Within DFT-LDA, the Pt2PdIn4 (10-11) surface (space group R-3m) (film thickness 7.2 Å) (remark: doubtful: it includes the strain energy of another functional's geometry) is found to have an E_surf of 1.03 J/m^2. Within GGA-PBEsol, the YbPtGe (001) surface (space group Pnma) (film thickness 3.7 Å) is found to have an E_surf of 1.29 J/m^2. H(O) (site 2 of 2) in ramsdellite TiO2 (space group Pnma) (1/16 substitution) was studied in r²SCAN, where its total magnetic moment per cell equals 1 μB and its maximum local spin moment equals 0.310 μB. Si substituting for Sb in Al2AsSb (space group C2/m) (1 in 18) was studied in optPBE-vdW (remark: doubtful: it includes the strain energy of another functional's geometry), where its substitution energy equals 0.63 eV. KBaHgSb (space group F-43m) was studied in PET-OMat-S (machine-learned potential), where its bulk modulus equals 21 GPa. Within GGA-PBEsol, the (110) surface of ScZrIrAg (space group F-43m) (4.7 Å film) is found to have a near-Fermi-level density of states (DOS, window half-width ≈ 0.2 eV) of 0.979 states/eV per atom. Within GGA-PBEsol, the Ir3Rh (100) surface (space group I4/mmm) (film thickness 5.7 Å) (remark: doubtful) is found to have a near-Fermi-level density of states (DOS, window half-width ≈ 0.2 eV) of 1.300 states/eV per atom. Within r2SCAN+SOC, the Ta3Ru (110) surface (space group Fm-3m) (film thickness 9.0 Å) is found to have an electron work function of 4.63 eV. Nb2Al3Pt3 (space group Pmmn) was studied in HSE, where its calculated band gap Eg equals 0.00 eV. Rb2ZrBrCl5 (space group I4mm) was studied in SevenNet-0 (machine-learned potential), where its formation energy per atom equals -1.99 eV atom⁻¹. TaNbGe4 (space group C2/m) was studied in r²SCAN, where its mean atomic volume equals 16.2 Å3/atom. Within HISS+SOC, the (110) surface of Ba2SeTe (space group P4/mmm) (10.1 Å film) is found to have a calculated band gap Eg of 2.59 eV. IrAlO4 (space group I41md) was studied in r²SCAN, where its near-Fermi-level density of states (DOS, window half-width ≈ 0.4 eV) equals 0.296 states/eV per atom. Within GGA-PBEsol, neutral O(i) in MgRh2Al (space group Fm-3m) (32-atom host supercell, chemical potentials taken from the elemental phases) is found to have a formation enthalpy of -0.08 eV. Within AM05, a neutral O vacancy (site 3 of 3) in LaTeO4F (space group C2/m) (28-atom cell, from the pure elements) (remark: doubtful: it includes the strain energy of another functional's geometry) is found to have a formation enthalpy of 0.86 eV. the La5Ag4Cu (110) surface (space group P4/mmm) (film thickness 5.2 Å) was studied in HSE (remark: doubtful: it includes the strain energy of another functional's geometry), where its E_surf equals 0.79 J/m^2. Pt4Zn2CdAl (space group Amm2) was studied in HSE, where its formation energy per atom equals -0.75 eV atom⁻¹. Within MS-B86bl, Ta4AlRh11 (space group I4/mmm) is found to have a near-Fermi-level density of states (DOS, window half-width ≈ 0.4 eV) of 0.467 states/eV per atom. the VW4Si10 (001) surface (space group Fmmm) (film thickness 11.3 Å) was studied in rev-vdW-DF2, where its near-Fermi-level density of states (DOS, window half-width ≈ 0.2 eV) equals 0.504 states/eV per atom. Within r2SCAN+rVV10, Ti(Mo) (next to 7 Mo, 6 Nb and 1 V) in NbVMo3 (space group C2/c) (1/18 substitution) is found to have a near-Fermi-level density of states (DOS, window half-width ≈ 0.4 eV) of 0.698 states/eV per atom. The (100) surface of CdZn2STe2 (space group Imm2) (12.6 Å film) was studied in HSE, where its ionization potential equals 5.80 eV. Pb(W) in WB (space group C2/c) (1/14 substitution) was studied in r2SCAN+rVV10+SOC, where its near-Fermi-level density of states (DOS, window half-width ≈ 0.4 eV) equals 0.383 states/eV per atom. Within r²SCAN, TiTaNi2AlSi3 (space group Pmm2) (remark: doubtful: the cell and its end members may not have kept one structure) is found to have a formation energy referenced to the Pmm2 phases of TiTaNi2Al4 and TiTaNi2Si4 of -5.404 meV per atom. Within RPA@r2SCAN, KAlS2 (space group C2/c) is found to have a formation energy per atom of -1.61 eV atom⁻¹.